Simulation summary

a single Ru adatom on W(110) with Pt in a quarter of its top layer was studied in r2SCAN+rVV10 (remark: the added element's arrangement is assumed), where its nearest-neighbor W distance at the saddle point of the minimum-barrier hop equals 2.26 Å, its adatom z coordinate at the saddle point of the easiest hop, with the clean surface's topmost atom at z = 0 equals 1.86 Å, its Bader charge at the transition state of the lowest-barrier hop equals -0.23 e and its abs(m_s) of the adatom from Hirshfeld partitioning, saddle point of the lowest-barrier hop equals 1.14 μB.